{"formula": "low-density amorphous structure of InGaZnO4 at 4.75 grams per cubic centimetre", "case": "metal atom (of those within 4 Å) whose 1s level changes most at interstitial H (charge +1)", "xc": "HSE06 ΔSCF on r²SCAN geometries", "remark": "not checked against measurements; a learned potential made the glass; without the cell's charged background, about 0.2 eV higher per unit of positive charge; some sites include a lasting rearrangement of the glass", "In 3d core-level shift (CLS) averaged over the 7 sites with 5 O as bonded neighbours and referenced to the mean In binding energy in the defect-free film [eV]": 0.39, "In 3d core-level shift (CLS) averaged over the 3 sites with 6 O as bonded neighbours and referenced to the mean In binding energy in the defect-free film [eV]": 0.36}